Calculated properties

With r2SCAN meta-GGA, we obtain for a neutral Mn vacancy in MnTiO4 [Cccm] (36-atom supercell, referenced to the pure elements) a defect formation energy of 9.39 eV.
Calculations on a neutral Hf vacancy in AlNbHf2 [P4/mmm] (32-atom supercell, referenced to the pure elements) with DFT (PBEsol) yield a defect formation energy of 2.70 eV.
Calculations on a neutral Zr vacancy in ZrNi4Ag [F-43m] (24-atom cell, from the pure elements) with r2SCAN meta-GGA yield a defect formation energy of 5.07 eV.
With SevenNet-0 (machine-learned potential), we obtain for a neutral Co antisite on the Mn site in InCo4Mn [F-43m] (24-atom supercell, referenced to the pure elements) a defect formation energy of 0.57 eV.
Calculations on a neutral Pd antisite on the Ga site in GaPd2MgSr [I-4m2] (25-atom supercell, referenced to the pure elements) with HSE06 hybrid DFT (remark: doubtful: it includes the strain energy of another functional's geometry) yield a defect formation energy of 0.01 eV.
Calculations on neutral interstitial Tc in TcRb2F6 [P-3m1] (27-atom supercell, referenced to the pure elements) with PET-OMAD-S (machine-learned potential) yield a defect formation energy of 1.88 eV.
With r2SCAN+rVV10+SOC, we obtain for a neutral Hf-on-Cu antisite in HfTiNi2Cu2Ga2 [P-4m2] (32-atom cell, from the pure elements) (remark: doubtful: it includes the strain energy of another functional's geometry) a defect formation energy of 1.45 eV.
Calculations on a neutral C vacancy (next to 4 Al and 2 Hf) in AlHfC2 [P4/mmm] (32-atom supercell, referenced to the pure elements) with r2SCAN meta-GGA yield a defect formation energy of -3.24 eV.
Calculations on a neutral Sn antisite on the Hf site (site 2 of 2) in SnTiHf2S8 [P3m1] (36-atom supercell, referenced to the pure elements) with r2SCAN+rVV10 yield a defect formation energy of 4.40 eV.
With r2SCAN+D3(BJ), we obtain for a neutral Hf vacancy (site 3 of 4) in Hf4S3Se3Te2 [P3m1] (36-atom supercell, referenced to the pure elements) a defect formation energy of 4.93 eV.
With SCAN+rVV10, we obtain for a neutral Ca antisite on the Ba site in BiCuCaBaO5 [P4mm] (36-atom supercell, referenced to the pure elements) (remark: doubtful: it includes the strain energy of another functional's geometry) a defect formation energy of 0.40 eV.
Calculations on a neutral Ta vacancy (site 3 of 7) in Nb3Ta13 [Amm2] (32-site supercell, μ_Ta at the Ta-rich limit) with SevenNet-0 (machine-learned potential) yield a defect formation energy of 2.69 eV.
Calculations on a neutral Co-on-Hf antisite in HfFeCo4 [F-43m] (24-atom cell, from the pure elements) with r2SCAN meta-GGA yield a defect formation energy of 1.63 eV.
Calculations on a neutral In vacancy in In2CoO4 [Fd-3m] (28-atom supercell, referenced to the pure elements) with HSE06 hybrid DFT (remark: doubtful: it includes the strain energy of another functional's geometry) yield a defect formation energy of 6.41 eV.
Calculations on a neutral Sb vacancy in SnCuSb2 [I-42d] (32-atom supercell, referenced to the pure elements) with DFT-LDA (remark: doubtful: it includes the strain energy of another functional's geometry) yield a defect formation energy of 2.47 eV.
With DFT (PBEsol), we obtain for a neutral Ni antisite on the Cu site (next to 8 Al, 3 Cu and 3 Ni) in Al6Cu3Ni2Co [Cmmm] (24-atom supercell, referenced to the pure elements) a defect formation energy of -0.87 eV.
Calculations on a neutral P vacancy (8-fold site) in CaRh4P3 [P4/mmm] (32-atom cell, from the pure elements) with SCAN (remark: doubtful: it includes the strain energy of another functional's geometry) yield a defect formation energy of 3.25 eV.
Calculations on a neutral Ge antisite on the Sn site in Sn2Ge3 [I41] (30-site supercell, μ_Sn at the Sn-rich limit) with HSE06 hybrid DFT (remark: doubtful: it includes the strain energy of another functional's geometry) yield a defect formation energy of -0.08 eV.
With HSE06 hybrid DFT, we obtain for a neutral Ta antisite on the Co site (site 1 of 2) in AlCo6Ta [P-6m2] (24-atom supercell, referenced to the pure elements) (remark: doubtful: it includes the strain energy of another functional's geometry) a defect formation energy of 1.37 eV.
Calculations on a neutral F vacancy in HgFr2F6 [Fm-3m] (36-atom supercell, referenced to the pure elements) with DFT (PBEsol) yield a defect formation energy of 0.56 eV.
With r2SCAN meta-GGA, we obtain for a neutral La antisite on the Ag site (16-fold site) in Ag5La [F-43m] (24-site supercell, μ_La at the La-rich limit) a defect formation energy of 0.49 eV.
Calculations on a neutral Sn antisite on the Pd site in SnPdPt6 [P4/mmm] (32-atom supercell, referenced to the pure elements) with MS-B86bl (remark: doubtful: it includes the strain energy of another functional's geometry) yield a defect formation energy of -1.36 eV.
Calculations on a neutral B interstitial in CaLaCo4P4 [P4/mmm] (40-atom cell, from the pure elements) with MACE-MPA-0 (machine-learned potential) yield a defect formation energy of 1.05 eV.
With HSE06 hybrid DFT, we obtain for a neutral Te vacancy in Ag2Pd5Te [I4mm] (32-atom supercell, referenced to the pure elements) (remark: doubtful: it includes the strain energy of another functional's geometry) a defect formation energy of 3.43 eV.